{"formula": "Mg3PtGa3Ge2", "sg": "P-62m", "case": "(10-10) facet, 5.8 Å thick film", "xc": "r2SCAN", "surface energy [J/m²]": 0.90}
{"formula": "BaAg2SiSe2Te2", "sg": "Fmm2", "case": "(110) facet, 14.5 Å thick film", "xc": "HISS", "electron affinity [eV]": 3.67}
{"formula": "wolframite-type ScTaO4", "sg": "P2/c", "case": "Al substituting for Sc, 1 in 4", "xc": "r2SCAN+rVV10", "substitution energy [eV]": 2.10}
{"formula": "Ba3ZnNi2O6", "sg": "C2", "xc": "HSE06", "density [g/cm³]": 5.731, "mean distance to the nearest neighbour [Å]": 2.105, "lattice constant a [Å]": 10.03, "lattice constant b [Å]": 5.897, "lattice constant c [Å]": 6.768, "β of the conventional cell [°]": 90.81}
{"formula": "Zr2Pd2AlSb", "sg": "I-42d", "case": "(110) surface, 4.4 Å film", "xc": "WC", "work function [eV]": 3.95}
{"formula": "In8PoS7Se4", "sg": "Cm", "case": "near configuration", "xc": "PET-MAD-S 1.6 (machine-learned potential)", "interaction energy of the pair (negative for attraction) [eV]": 0.392}
{"formula": "BaSnNb2O8", "sg": "C2/m", "xc": "PBEsol", "remark": "without LO-TO splitting", "top optical phonon [cm⁻¹]": 892}
{"formula": "Mg2ZnGa9", "sg": "P4/mmm", "case": "Cd substitutional on Ga (site 3 of 4), 1-in-18 replacement", "xc": "HSE06", "density of states within about 0.4 eV of the Fermi level [states/eV per atom]": 0.304}
{"formula": "LuO2", "sg": "C2/m", "case": "(010) surface, 5.3 Å film", "xc": "r2SCAN", "ionization potential [eV]": 4.09}
{"formula": "ZnAlAsS", "sg": "Cm", "xc": "PBEsol", "volume [Å³ per atom]": 21.1}
{"formula": "CaRhBi", "sg": "Pnma", "case": "(110) facet, 7.9 Å thick film", "xc": "r2SCAN", "mean distance to the nearest neighbour [Å]": 2.741, "distance between the film's outermost nuclei [Å]": 7.632, "shortest distance between two atoms [Å]": 2.591}
{"formula": "Pd3Se2", "sg": "Cmcm", "xc": "MACE-MPA-0 (machine-learned potential)", "volume [Å³ per atom]": 17.5}
{"formula": "MnGe", "sg": "P6/mmm", "case": "(10-10) facet, 11.6 Å thick film", "xc": "r2SCAN+rVV10", "remark": "doubtful: it includes the strain energy of another functional's geometry", "surface energy [J/m²]": 1.55}
{"formula": "IrPtGe", "sg": "F-43m", "case": "neutral Ge-on-Pt antisite, 24-atom cell, from the pure elements", "xc": "r2SCAN", "remark": "doubtful", "defect formation energy [eV]": 1.93}
{"formula": "LuTlPo2", "sg": "R-3m", "case": "(11-20) facet, 13.2 Å thick film", "xc": "PBEsol", "electron affinity [eV]": 3.45}
{"formula": "MgV2O4", "sg": "I41/amd", "case": "Bi substituting for Mg, 1 in 4", "xc": "HSE06", "remark": "not the ground state; doubtful: it includes the strain energy of another functional's geometry", "substitution energy [eV]": 5.96}